Calculated properties

| Formula | Space group | Functional | Density of states N(E) averaged over approximately EF ± 0.2 eV [states/eV per atom] | Mean Fermi speed [10⁵ m/s] |
|---|---|---|---|---|
| ordered Ga0.75Al0.25 | #139 | AM05 | 0.403 | 14.49 |